Calculated properties

With rev-vdW-DF2, we obtain for O absorbed interstitially just beneath the NiSi(010) surface with Ni/Si termination (axes b < a < c, the most weakly bound atom of an adsorbed layer of 10.4 O atoms/nm² (6 per cell), with the others left on the surface, most stable site 2.15 to 4.3 Å deep) a largest displacement of a host atom (in the cell, from all its O atoms together) of 1.20 Å and a strain energy of the host lattice (in the cell, from all its O atoms together) of 4.71 eV.
Calculations on gaseous MoOF3 (name: trifluorooxomolybdenum) with G0W0@ωB97X-D3(BJ)//ωB97X-D3(BJ) (remark: not checked against measurements) yield a binding energy of occupied level 7 (counted from the highest, with levels of like energy grouped) of 16.2 eV, a binding energy of occupied level 8 (counted from the highest, with levels of like energy grouped) of 16.4 eV, a binding energy of occupied level 9 (counted from the highest, with levels of like energy grouped) of 16.9 eV, a binding energy of occupied level 10 (counted from the highest, with levels of like energy grouped) of 17.1 eV, a binding energy of occupied level 11 (counted from the highest, with levels of like energy grouped) of 17.3 eV and a binding energy of occupied level 12 (counted from the highest, with levels of like energy grouped) of 17.6 eV.
With CCSD(T)//ωB97X-D3(BJ), we obtain for the gas-phase dissociative ionization e⁻ + Si(CH2tBu)Cl3 → SiCl3 + CH2tBu⁺ (rearranged) + 2 e⁻ (remark: not checked against measurements) a thermochemical threshold energy at 0 K of 10.51 eV.
With HSE, we obtain for a C vacancy near the interface of SiO2 on the polar faces of 4H-SiC (model 3) (0.7 Å into the 4H-SiC from interface 2, the C face, (000-1), of 4H-SiC against SiO2, at a site bonded to 4 Si) (remark: one site in one model; a metastable level; this method missed its lab check) a transition level above valence band of 4H-SiC (-1/-2) of 3.03 eV, a transition level below conduction band of 4H-SiC (-1/-2) of 0.11 eV, a transition level above valence band of amorphous SiO2 (-1/-2) of 5.67 eV and a transition level below conduction band of amorphous SiO2 (-1/-2) of 1.80 eV.